Calculated properties

SnClF (P4/nmm); r²SCAN+rVV10; magnetic moment 0.00 μB per atom
NaZr2N3 (C2/m, #12); DFT (PBEsol); magnetic moment 0.00 μB per atom
CrTh2TiN6 (R3, #146); DFT (r2SCAN); magnetic moment 0.00 μB per atom
AlSiTe3 (P-31m, #162); optB86b-vdW; magnetic moment 0.00 μB per atom
SrCd2Cl6 (P-31m); r²SCAN+rVV10; magnetic moment 0.00 μB per atom
Ti2NbAl (Cmcm); r²SCAN+rVV10; magnetic moment 0.00 μB per atom
LaNi4Cu (P-6m2, #187); DFT (r2SCAN); magnetic moment 0.17 μB per atom
Nd3LuN4 (P4/mmm, #123); DFT (r2SCAN) (remark: 4f moments left out); magnetic moment 0.00 μB per atom
Rb3(NO2)Br2 (P1, #1); r²SCAN+rVV10; magnetic moment 0.00 μB per atom
HgIn (R-3m, #166); DFT (PBEsol); magnetic moment 0.00 μB per atom
La2Cu (P63/mmc, #194); DFT (PBEsol); magnetic moment 0.00 μB per atom
BSeCl (Amm2, #38); r²SCAN+rVV10; magnetic moment 0.00 μB per atom
Li4CdSb2 (Pmn21, #31); r²SCAN+rVV10; magnetic moment 0.00 μB per atom
Na2HgPb (F-43m, #216); DFT-LDA; magnetic moment 0.00 μB per atom
Li2SrNi2Si2 (R-3m, #166); DFT (r2SCAN); magnetic moment 0.00 μB per atom
Zn2NiO4 (Cmmm); DFT (r2SCAN); magnetic moment 0.00 μB per atom
ZrHg6Zn (Fm-3m, #225); DFT (r2SCAN); magnetic moment 0.00 μB per atom
CdCrSe2 (I212121, #24); DFT (r2SCAN); magnetic moment 1.00 μB per atom
Li3SiO3F (Cmc21, #36); DFT (r2SCAN); magnetic moment 0.00 μB per atom
LuBr2F (Immm, #71); DFT (r2SCAN); magnetic moment 0.00 μB per atom
RbHgBr3 (R-3c, #167); r²SCAN+rVV10; magnetic moment 0.00 μB per atom
K2ThC6Sb2 (P-3m1, #164); DFT (r2SCAN); magnetic moment 0.00 μB per atom
KNi3PbS2 (R-3m); DFT (r2SCAN) (remark: the magnetic order is undecided); magnetic moment 0.14 μB per atom
Al2SeS2 (Cc, #9); r²SCAN+rVV10; magnetic moment 0.00 μB per atom
ordered K0.5Na0.5IO3 (R3, #146); DFT (r2SCAN); magnetic moment 0.00 μB per atom
Na2Ge3O7 (Cmc21, #36); r²SCAN+rVV10; magnetic moment 0.00 μB per atom
Zr3Hg (Pm-3n, #223); DFT (PBEsol); magnetic moment 0.00 μB per atom
half-Heusler MnPtSn; r²SCAN+rVV10; magnetic moment 1.31 μB per atom; vs observed: saturation moment per atom = 1.17 μB (ground state)
CsRu4P2 (Cmmm, #65); DFT (PBE); magnetic moment 0.00 μB per atom
RbSbB2O6 (Cc, #9); DFT (r2SCAN); magnetic moment 0.00 μB per atom
AgHgNO3 (P-6m2); HSE06+D3; magnetic moment 0.00 μB per atom
hexagonal Li3P; r²SCAN+rVV10; magnetic moment 0.00 μB per atom